Calculated properties

1. CrNO₄ in Cmcm: DFT (PBEsol) electronic DOS in a window of about ±0.4 eV centered on the Fermi energy 0.317 states/eV per atom, spin polarization near EF 78.39 %, largest atomic spin magnetic moment 1.158 Bohr magnetons
2. As₂GaSb in Cm: SCAN electronic DOS in a window of about ±0.4 eV centered on the Fermi energy 0.266 states/eV per atom
3. N₆TaW₅ in Pm: DFT (PBE) electronic DOS in a window of about ±0.4 eV centered on the Fermi energy 0.475 states/eV per atom
4. CoGa₈Y₂ in P4/mmm, +2.4% biaxial strain in the (110) plane, other dimensions held: DFT (PBE) electronic DOS in a window of about ±0.4 eV centered on the Fermi energy 0.347 states/eV per atom
5. C₇Hf₃Nb₂Ti₂ in Imm2, +1.5% biaxial strain in the (001) plane: DFT (r2SCAN) electronic DOS in a window of about ±0.4 eV centered on the Fermi energy 0.231 states/eV per atom, strain energy 9.242 meV per atom, mean in-plane stress (negative in compression) 8.632 GPa
6. cubic rhenium trioxide, started as Im-3: DFT (PBEsol) electronic DOS in a window of about ±0.4 eV centered on the Fermi energy 0.225 states/eV per atom, E − E(Pm-3m) -9.57 meV per atom
7. N₆Nb₂Ti₃V in Amm2, +1.5% biaxial strain in the (001) plane: DFT (r2SCAN) electronic DOS in a window of about ±0.4 eV centered on the Fermi energy 0.454 states/eV per atom, strain energy 8.780 meV per atom, mean in-plane stress (negative in compression) 9.498 GPa
8. Ti3Ta2Nb3C4 in P3m1, +3.6% biaxial strain in the (0001) plane: AM05 electronic DOS in a window of about ±0.4 eV centered on the Fermi energy 0.774 states/eV per atom, strain energy 48.02 meV per atom, mean in-plane stress (negative in compression) 14.94 GPa